Calculated properties

formula, space group, case, functional, mean distance to the nearest neighbour [Å], distance between the film's outermost nuclei [Å], shortest distance between two atoms [Å]
rock-salt titanium(III) nitride (001) surface, No. 225, 8.5 Å film, DFT-PBE, 2.043, 6.452, 1.967
GaBAs2 (11-20) surface, No. 156, 7.4 Å film, DFT-PBE, 2.196, 6.852, 1.994
AgCuIn2S4, I-4, "(100) surface, 8.4 Å film", DFT-PBEsol, 2.317, 8.561, 2.098
SnMg2SiN4 (100) surface, No. 82, 11.8 Å film, DFT-PBE, 1.877, 11.11, 1.725
AlAg3 (100) surface, No. 59, 9.2 Å film, DFT-r2SCAN, 2.819, 7.076, 2.797
brannerite cadmium metavanadate (010) surface, -, 5.3 Å film, DFT-PBEsol, 1.748, 5.141, 1.627
FeNi (10-11) surface, No. 166, 8.5 Å film, DFT-PBEsol, 2.418, 7.766, 2.410
InAgAu3 (11-20) surface, No. 156, 6.9 Å film, DFT-PBE, 2.783, 5.014, 2.748